Computed values

tetragonal TlAgZnGeS4(100) slab in I-4
functional: r2SCAN+rVV10
valence band maximum below the vacuum level: 6.07 eV

wadeite-type Rb2TiSi3O9(10-10) slab
functional: DFT-r2SCAN
valence band maximum below the vacuum level: 6.17 eV

orthorhombic Mg2ZnSeS2(110) slab in Cmc21
functional: DFT-r2SCAN
valence band maximum below the vacuum level: 6.66 eV

farringtonite magnesium phosphate(110) slab
functional: DFT-r2SCAN
valence band maximum below the vacuum level: 7.23 eV

NaSrCaSiO4F in Ima2, (010) surface
functional: DFT-r2SCAN
valence band maximum below the vacuum level: 4.64 eV

orthorhombic YPtAlO5(100) slab in Pbam
functional: DFT-r2SCAN
valence band maximum below the vacuum level: 5.13 eV

tetragonal Li2MgSe2(102) slab in P42/nmc
functional: r2SCAN+rVV10
valence band maximum below the vacuum level: 4.58 eV

rock-salt SrSe in Fm-3m, (100) surface
functional: r2SCAN+rVV10
valence band maximum below the vacuum level: 4.76 eV

monoclinic Na2PSe2S(110) slab in C2/m
functional: r2SCAN+rVV10
valence band maximum below the vacuum level: 4.96 eV

HgSiSe3 in Pnma, (001) surface
functional: DFT-r2SCAN
valence band maximum below the vacuum level: 5.91 eV

hexagonal Y2CSe(10-10) slab in P63/mmc
functional: DFT-r2SCAN
valence band maximum below the vacuum level: 4.20 eV

Tl2ZnCl4 in Pnma, (001) surface
functional: r2SCAN+rVV10
valence band maximum below the vacuum level: 6.81 eV